First-principles data

Formula & Case & Method & Remark & Result \\
\hline
non-crystalline In-Ga oxide of metal composition In:Ga = 1:1 & O atom (bonded to 2 In and 2 Ga; 2.73 Å from the defect) at an O vacancy (charge +2; the missing O was bonded to 1 In and 2 Ga; nearest metals Ga at 2.3 Å, Ga at 2.3 Å, Ga at 2.6 Å, Ga at 2.8 Å and In at 3.1 Å) & LAK on r²SCAN geometries & such values missed their lab check; a learned potential made the glass & ¹⁷O quadrupolar coupling constant C_Q 3.36 MHz \\
non-crystalline In-Ga oxide of metal composition In:Ga = 2:1 & O atom (bonded to 3 In and 1 Ga at 1.94 to 2.34 Å), melt-quench model no. 1, without defects & DFT (r2SCAN) & such values missed their lab check; a learned potential made the glass & ¹⁷O quadrupolar coupling constant C_Q 2.55 MHz; quadrupolar asymmetry 0.31 \\
non-crystalline In–Ga–Zn oxide with [In]:[Ga]:[Zn] = 1:4:1 & O atom (bonded to 2 In, 1 Ga and 1 Zn at 1.87 to 2.31 Å), melt-quench model no. 2, without defects & HSE06 on r²SCAN geometries & such values missed their lab check; a learned potential made the glass; the sign means little, as η is near 1 & ¹⁷O quadrupolar coupling constant C_Q 2.41 MHz \\
non-crystalline In–Ga–Zn oxide with [In]:[Ga]:[Zn] = 5:1:6 & O atom (bonded to 1 In, 1 Ga and 2 Zn; 3.50 Å from the defect) at an O vacancy (charge +2; the missing O was bonded to 2 In and 2 Zn; nearest metals In at 2.2 Å, Zn at 2.2 Å, Zn at 2.2 Å, In at 2.3 Å and Zn at 3.6 Å) & HSE06 on r²SCAN geometries & such values missed their lab check; a learned potential made the glass; includes a lasting rearrangement of the glass & ¹⁷O quadrupolar coupling constant C_Q -1.58 MHz \\
amorphous InGaZnO4 & O atom (bonded to 2 In and 1 Zn; 2.89 Å from the defect) at an O vacancy holding one H (charge -1; as H on metal; the missing O was bonded to 3 In and 1 Ga; nearest metals In at 1.6 Å, In at 1.8 Å, In at 2.2 Å, Zn at 3.5 Å and Ga at 3.6 Å) & LAK on r²SCAN geometries & such values missed their lab check; a learned potential made the glass; metals trap two of the electrons, and in HSE06 such forms are almost never as stable as charge +1 & ¹⁷O quadrupolar coupling constant C_Q 4.61 MHz \\
non-crystalline In-Ga oxide of metal composition In:Ga = 1:2 & O atom (bonded to 1 In and 3 Ga at 1.89 to 2.55 Å), melt-quench model no. 1, without defects & HSE06 on r²SCAN geometries & such values missed their lab check; a learned potential made the glass & ¹⁷O quadrupolar coupling constant C_Q 1.86 MHz \\
non-crystalline In–Ga–Zn oxide with [In]:[Ga]:[Zn] = 2:1:3 & O atom (bonded to 3 In and 1 Zn; 2.89 Å from the defect) at an O vacancy holding two H (charge 0; as two H on metals; the missing O was bonded to 1 In and 2 Zn; nearest metals Zn at 2.2 Å, In at 2.2 Å, Zn at 2.4 Å, In at 2.9 Å and Zn at 3.2 Å) & LAK on r²SCAN geometries & such values missed their lab check; a learned potential made the glass & ¹⁷O quadrupolar coupling constant C_Q 2.79 MHz \\
non-crystalline In–Ga–Zn oxide with [In]:[Ga]:[Zn] = 4:1:1 & O atom (bonded to 3 In; 3.25 Å from the defect) at an O vacancy holding one H (charge -1; as H on metal; the missing O was bonded to 4 In; nearest metals Ga at 1.7 Å, In at 1.7 Å, In at 1.8 Å, In at 3.2 Å and Zn at 3.6 Å) & LAK on r²SCAN geometries & such values missed their lab check; a learned potential made the glass; it may ionize in a larger cell; metals trap two of the electrons, and in HSE06 such forms are almost never as stable as charge +1 & ¹⁷O quadrupolar coupling constant C_Q 4.62 MHz \\